DFT results

We ran revTPSS on trigonal Sn3SeTe2 [P-3m1, trigonal] and found that its calculated Eg is 0.00 eV. We ran DFT (r2SCAN) on the rhombohedral Zr2HfN(11-20) surface [R-3m, rhombohedral] (4.8 Å slab) and found that its density of states N(E) averaged over approximately EF ± 0.2 eV is 0.935 states/eV per atom. We ran DFT-PBEsol on the orthorhombic ordered Hf0.5Ti1.5Ga(010) surface [Pmc21, orthorhombic] (8.3 Å slab) and found that its density of states N(E) averaged over approximately EF ± 0.2 eV is 1.570 states/eV per atom. We ran PET-OMat-S (machine-learned potential) on trigonal Pt2Co3Rh [P-3m1, trigonal] (remark: without LO-TO splitting) and found that its highest-frequency Γ mode without LO–TO splitting is 240 cm^-1. When orthorhombic distrontium cuprate (Sr2CuO3) [Immm, orthorhombic] is calculated with DFT-PBEsol (remark: doubtful: it relaxed to a cell whose proportions differ from the given one's by over 8%), the density of states N(E) averaged over approximately EF ± 0.4 eV is 0.137 states/eV per atom. When a W dopant on a Mo site in cubic Ni5Mo [F-43m, cubic] (1 out of 4) is calculated with hybrid DFT (HSE06), the density of states N(E) averaged over approximately EF ± 0.4 eV is 0.602 states/eV per atom. When orthorhombic AgPdCa [Imma, orthorhombic] is calculated with hybrid DFT (HSE06), the calculated Eg is 0.00 eV. When cubic trichromium silicide (Cr3Si) [Pm-3n, cubic] is calculated with DFT-PBEsol, the density of states N(E) averaged over approximately EF ± 0.4 eV is 0.679 states/eV per atom. We ran DFT (r2SCAN) on NdFe4Al8 [I4/mmm] and found that its density of states N(E) averaged over approximately EF ± 0.4 eV is 0.546 states/eV per atom, its spin polarisation in the vicinity of the Fermi level is -28.61 % and its largest atomic spin magnetic moment is 2.630 μ_B. We ran HSE03 on a neutral Pd vacancy (site 2 of 3) in Pd5CuSn2 [Pbam] (32-atom cell) and found that its density of states N(E) averaged over approximately EF ± 0.4 eV is 0.306 states/eV per atom. When trigonal ZnCdBa2O2S2 [P3m1, trigonal] is calculated with hybrid DFT (HSE06), the lattice constant a is 4.130 angstrom, the c-axis lattice parameter is 12.33 angstrom, the crystallographic density Dx is 5.000 g/cm³, the mean NN distance is 2.270 angstrom and the minimum distance between any two atoms is 1.885 angstrom. When a neutral Ta vacancy (site 2 of 2) in Ta3Nb5 [P4/mmm] (32-atom cell) is calculated with DFT (r2SCAN), the density of states N(E) averaged over approximately EF ± 0.4 eV is 1.316 states/eV per atom. We ran DFT-PBEsol on Rb2Si2Se5 [C2/c] and found that its volume per atom is 32.3 Å^3/atom. When the (11-20) surface of KScSe2 [R-3m] (3.9 Å film) is calculated with hybrid DFT (HSE06), the mean NN distance is 2.765 angstrom, the film thickness measured between the outermost atomic centers is 2.479 angstrom and the minimum distance between any two atoms is 2.569 angstrom. When a Mg dopant on an Ag site in tetragonal Ag2PtY [I4/mmm, tetragonal] (1 out of 18) is calculated with SevenNet-0 (machine-learned potential), the substitution energy E_sub is -0.41 eV. When the (0001) surface of Pt3AuSb8 [R-3] (11.3 Å film) is calculated with DFT (r2SCAN), the density of states N(E) averaged over approximately EF ± 0.2 eV is 0.432 states/eV per atom. When orthorhombic In3Ni5 [Cmmm, orthorhombic] is calculated with DFT-PBEsol, the density of states N(E) averaged over approximately EF ± 0.4 eV is 0.577 states/eV per atom. When the cubic AlPdPtMg(110) surface [F-43m, cubic] (13.1 Å slab) is calculated with MACE-MPA-0 (machine-learned potential), the surface formation energy is 1.04 J/m2. When a sheet of Zr2Hf3S2Se8 is calculated with hybrid DFT (HSE06), the CBM depth below vacuum is 4.89 eV. We ran DFT (LDA) on AgSn2Bi [Cmcm] (remark: doubtful: it includes the strain energy of another functional's geometry) and found that its formation energy per atom is 0.02 eV per atom. When monoclinic Zn2Ag2TeO6 [C2/m, monoclinic] is calculated with DFT-PBEsol, the me* is 0.48 mₑ. We ran BEEF-vdW on the (101) surface of Fe2CoB2 [P4/mbm] (5.0 Å film) (remark: doubtful: it includes the strain energy of another functional's geometry) and found that its surface formation energy is 2.89 J/m2. We ran DFT (r2SCAN) on hexagonal Ni2La2SbP [P-6m2, hexagonal] and found that its lattice constant a is 4.212 angstrom and its c-axis lattice parameter is 8.421 angstrom. When a neutral interstitial B atom in tetragonal zirconium nitride (ZrN) [I4/mmm, tetragonal] ((001)-oriented, in-plane biaxial strain of +1.6%, supercell size 32 atoms) is calculated with DFT (r2SCAN), the density of states N(E) averaged over approximately EF ± 0.4 eV is 0.283 states/eV per atom. We ran optB86b-vdW on the tetragonal IrRuO4(110) surface [I41md, tetragonal] (8.9 Å slab) and found that its work function is 6.00 eV. We ran PET-OMat-S (machine-learned potential) on hexagonal Co4WTa [P63mc, hexagonal] and found that its modulus of rigidity (Hill average) is 100.8 GPa, its Young's modulus (Voigt–Reuss–Hill average) is 263.5 GPa, its C11 is 394.6 GPa, its C12 is 151.3 GPa, its C13 is 143.7 GPa and its C33 is 373.7 GPa. When the trigonal InBaLiCl6(11-20) surface [P312, trigonal] (9.9 Å slab) is calculated with DFT-PBEsol, the calculated smallest direct gap is 3.115 eV. When the orthorhombic Al4CuPdSc2(110) surface [Amm2, orthorhombic] (8.8 Å slab) is calculated with rev-vdW-DF2, the calculated Eg is 0.00 eV. When rhombohedral Zn3Sr3SiGe2 [R32, rhombohedral] is calculated with DFT (r2SCAN), the density of states N(E) averaged over approximately EF ± 0.4 eV is 0.303 states/eV per atom, the modulus of rigidity (Hill average) is 38.76 GPa, the Young's modulus (Voigt–Reuss–Hill average) is 93.33 GPa, the formation energy referenced to the P-6m2 phases of SrZnSi and SrZnGe is -0.301 meV/atom, the Poisson's ratio (Hill) is 0.204 and the longitudinal sound speed in the polycrystalline material is 4.671 km/s. We ran DFT (r2SCAN) on a P dopant on a C site (site 2 of 2) in AlTa4C3 MAX phase (P doping level: 16.7%) and found that its lattice constant a is 3.131 angstrom, its c-axis lattice parameter is 25.12 angstrom, its doped-site bond distance d_avg, averaged over the 6 nearest neighbours is 2.562 angstrom and its volume change per atom is 4.335 %. We ran hybrid DFT (HSE06) on a P dopant on a N site (next to 3 Hf and 3 Mo) in trigonal MoZr2HfN4 [P3m1, trigonal] (1 out of 16) and found that its substitution energy E_sub is 1.14 eV. We ran r²SCAN+D3(BJ) on neutral antisite C on the N sublattice (site 1 of 3) in trigonal Nb3ZrCN3 [P3m1, trigonal] (32 atoms per supercell) and found that its density of states N(E) averaged over approximately EF ± 0.4 eV is 0.371 states/eV per atom.